First-principles data

Formula, Symmetry, Case, Theory, Remark, Result
(101)-oriented Ca₃Ga₄ surface, "Immm, #71", Ca termination above Ga, r2SCAN, -, WF 2.89 eV
α-Y2Si2O7, P-1, "(01-1) surface, ending in O over YO", r2SCAN, -, energy of filled surface states above the top of the valence band 0.35 eV; offset of the empty surface band minimum below the bulk CBM 0.63 eV; direction-averaged surface stress (tensile positive) 1.0 N/m
K₃Na₂SnP₃, "Cmce, #64", "substitutional barium impurity at the potassium site, Wyckoff position 8f (0, 0.24, 0.18), at the chemical potential limit most favorable to the defect", r²SCAN+rVV10 with HSE06 band edges, further charges may be stable, formation energy (E_F = E_g/2) 0.10 eV
Cu₂CdGeTeSe₃, "I4̄2m, #121", disordered solid solution, HSE06, -, "bandgap to the lowest conduction state at the zone-edge wave vector (0.5, 0.5, 0) 1.12 eV"
PdAs2O6, P-31m, "(10-10) surface, ending in 2 O over As, from the bulk band edges", r2SCAN, -, ionization potential 9.32 eV
cubic Y2O3, Ia-3, F on O's site next to a vacancy of Y, r2SCAN, at or just beyond a band edge in HSE06, charge-state transition level (4−/2−) referenced to the VBM 5.19 eV
Nb₀.₅Zr₀.₅B₂, "P6/mmm, #191", disordered solid solution, r2SCAN, -, avg. NN spacing (Nb–B) 2.49 Å; avg. NN spacing (Zr–B) 2.50 Å
(100)-oriented Y₃Ru₄Ge₁₃ surface, "Pm3̄n, #223", YGe₃ (out of Y₂Ge₅) termination above 2 Ge, r2SCAN, -, WF 4.12 eV
Cu₂ZnGe₀.₁₂₅Sn₀.₈₇₅S₄, "I4̄2m, #121", disordered solid solution, HSE06, -, calculated bandgap 1.21 eV
(112)-oriented PbZr₃O₈ surface, "I4̄2m, #121", "2 O termination above O, from the bulk band edges", r2SCAN, -, electron affinity χ 4.56 eV
Si2N2O, Cmc21, "As migration by the interstitial mechanism, orthorhombic, charge -1", r2SCAN, -, migration energy (E_m) parallel to [0 0 1] 0.81 eV; upper-bound estimate of the (1 0 0) in-plane migration energy barrier 3.10 eV; upper bound on the 3D migration barrier 3.53 eV
Mg3Te2Se, Cc, "F on Te's site, site 4a at 0.39 0.08 0.14", r²SCAN+rVV10 with HSE06 band edges, -, emission linewidth at 300 K for hole capture by the 0 charge state 0.59 eV